First-principles data

At the optB86b-vdW on r2SCAN geometries level, Re migration by the vacancy mechanism in RuTi (space group Pm-3m) (on Ti's site, paired with a vacancy of Ti, rich limits set by the pure elements or spontaneous vacancies, ignoring other compounds) (remark: the same calculation in r2SCAN missed its lab check; may not be converged with the cell's size; diffusion in real samples may be far faster) shows a Ru-rich activation energy for diffusion via equilibrium vacancies of 5.24 eV and a Ti-rich activation energy for diffusion via equilibrium vacancies of 6.77 eV. At the PBEsol on r2SCAN geometries level, gallium diffusion by exchange with a vacancy in hexagonal titanium diboride (TiB$_2$) (space group #191) (Ti sublattice, paired with V_Ti, rich limits at the elemental references or the onset of spontaneous vacancy formation, other compounds not considered) (remark: the same calculation in r2SCAN missed its lab check; may not be converged with the cell's size; an upper bound; diffusion in real samples may be far faster) shows a Ti-rich activation energy for diffusion via equilibrium vacancies of 10.75 eV and a B-rich activation energy for diffusion via equilibrium vacancies of 7.36 eV. According to r2SCAN, osmium diffusion by exchange with a vacancy in hexagonal vanadium aluminum carbide (V$_2$AlC) (space group #194) (on the Al sublattice, in a pair with one Al vacancy) (remark: this method missed its lab check; diffusion in real samples may be far faster) has a Q with thermal equilibrium vacancies (relative to bulk Al) of 4.36 eV. At the optB86b-vdW on r2SCAN geometries level, Be migration by the vacancy mechanism in NbN (space group P-6m2) (on N's site, paired with a vacancy of N, rich limits set by the pure elements or spontaneous vacancies, ignoring other compounds) (remark: the same calculation in r2SCAN missed its lab check; diffusion in real samples may be far faster) shows a Nb-rich activation energy for diffusion via equilibrium vacancies of 4.59 eV and a N-rich activation energy for diffusion via equilibrium vacancies of 7.26 eV. According to optB86b-vdW on r2SCAN geometries, potassium diffusion by exchange with a vacancy in tetragonal Ti$_2$CN (space group #141) (ordered-alloy cell, substitutional defect at Ti as a complex with a Ti monovacancy) (remark: the same calculation in r2SCAN missed its lab check; diffusion in real samples may be far faster) has a Q with thermal equilibrium vacancies (relative to bulk Ti) of 9.82 eV. At the r2SCAN level, Re migration by the vacancy mechanism in MoP (space group P-6m2) (on Mo's site, paired with a vacancy of Mo, rich limits set by the pure elements or spontaneous vacancies, ignoring other compounds) (remark: this method missed its lab check; diffusion in real samples may be far faster) shows a Mo-rich activation energy for diffusion via equilibrium vacancies of 6.27 eV and a P-rich activation energy for diffusion via equilibrium vacancies of 4.86 eV. At the optB86b-vdW on r2SCAN geometries level, chromium diffusion by exchange with a vacancy in tetragonal Ru$_2$Al$_3$ (space group #139) (Al sublattice, paired with V_Al, rich limits at the elemental references or the onset of spontaneous vacancy formation, other compounds not considered) (remark: the same calculation in r2SCAN missed its lab check; an upper bound; diffusion in real samples may be far faster) shows a Ru-rich activation energy for diffusion via equilibrium vacancies of 2.43 eV and an Al-rich activation energy for diffusion via equilibrium vacancies of 3.54 eV. At the r2SCAN level, Ca migration by the vacancy mechanism in Ti2N (space group P42/mnm) (on Ti's site, paired with a vacancy of Ti, rich limits set by the pure elements or spontaneous vacancies, ignoring other compounds) (remark: this method missed its lab check; diffusion in real samples may be far faster) shows a Ti-rich activation energy for diffusion via equilibrium vacancies of 5.94 eV and a N-rich activation energy for diffusion via equilibrium vacancies of 3.73 eV. According to RPBE on r2SCAN geometries, bismuth diffusion by exchange with a vacancy in cubic ScAl (space group #221) (Al sublattice, paired with V_Al, rich limits at the elemental references or the onset of spontaneous vacancy formation, other compounds not considered) (remark: the same calculation in r2SCAN missed its lab check; the whole cell distorts, so it may depend on the cell's size; an upper bound; diffusion in real samples may be far faster) has a Sc-rich activation energy for diffusion via equilibrium vacancies of 2.41 eV and an Al-rich activation energy for diffusion via equilibrium vacancies of 3.27 eV. According to r2SCAN, aluminum diffusion by exchange with a vacancy in orthorhombic iridium monosilicide (IrSi) (space group #62) (substitutional on the Si site, paired with a Si vacancy, b < a < c setting, chemical potentials limited by the elemental phases or spontaneous vacancy formation, competing compounds neglected) (remark: this method missed its lab check; diffusion in real samples may be far faster) has an Ir-rich activation energy for diffusion via equilibrium vacancies of 3.09 eV and a Si-rich activation energy for diffusion via equilibrium vacancies of 4.55 eV. At the optB86b-vdW on r2SCAN geometries level, palladium diffusion by exchange with a vacancy in cubic niobium carbide (NbC) (space group #225) (C sublattice, paired with V_C, rich limits at the elemental references or the onset of spontaneous vacancy formation, other compounds not considered) (remark: the same calculation in r2SCAN missed its lab check; diffusion in real samples may be far faster) shows a Nb-rich activation energy for diffusion via equilibrium vacancies of 3.02 eV and a C-rich activation energy for diffusion via equilibrium vacancies of 3.14 eV. At the RPBE on r2SCAN geometries level, potassium diffusion by exchange with a vacancy in trigonal Ni$_2$Al$_3$ (space group #164) (Ni sublattice, paired with V_Ni, rich limits at the elemental references or the onset of spontaneous vacancy formation, other compounds not considered) (remark: the same calculation in r2SCAN missed its lab check; an upper bound; diffusion in real samples may be far faster) shows a Ni-rich activation energy for diffusion via equilibrium vacancies of 2.29 eV and an Al-rich activation energy for diffusion via equilibrium vacancies of 0.81 eV. At the PBEsol on r2SCAN geometries level, beryllium diffusion by exchange with a vacancy in cubic zirconium nitride (ZrN) (space group #225) (N sublattice, paired with V_N, rich limits at the elemental references or the onset of spontaneous vacancy formation, other compounds not considered) (remark: the same calculation in r2SCAN missed its lab check; diffusion in real samples may be far faster) shows a Zr-rich activation energy for diffusion via equilibrium vacancies of 2.92 eV and a N-rich activation energy for diffusion via equilibrium vacancies of 5.89 eV. According to PBEsol on r2SCAN geometries, lithium diffusion by exchange with a vacancy in cubic niobium (Nb) (space group #229) (on the Nb sublattice, in a pair with one Nb vacancy) (remark: the same calculation in r2SCAN missed its lab check on differences between solutes) has an intrinsic diffusion activation energy (equilibrium vacancies) of 3.26 eV and an activation energy for diffusion with a frozen-in vacancy concentration of 0.40 eV. At the optB86b-vdW on r2SCAN geometries level, germanium diffusion by exchange with a vacancy in orthorhombic dimolybdenum carbide (Mo$_2$C) (space group #60) (Mo-site substitution plus Mo vacancy, a < c < b cell convention, element-rich limits at the elemental phases or spontaneous vacancy onset, ignoring other compounds) (remark: the same calculation in r2SCAN missed its lab check; diffusion in real samples may be far faster) shows a Mo-rich activation energy for diffusion via equilibrium vacancies of 5.09 eV and a C-rich activation energy for diffusion via equilibrium vacancies of 4.82 eV. According to r2SCAN, rhodium diffusion by exchange with a vacancy in orthorhombic titanium disilicide (TiSi$_2$) (space group #63) (Si-site substitution plus Si vacancy, a < c < b cell convention, element-rich limits at the elemental phases or spontaneous vacancy onset, ignoring other compounds) (remark: this method missed its lab check; diffusion in real samples may be far faster) has a Ti-rich activation energy for diffusion via equilibrium vacancies of 1.39 eV and a Si-rich activation energy for diffusion via equilibrium vacancies of 2.09 eV.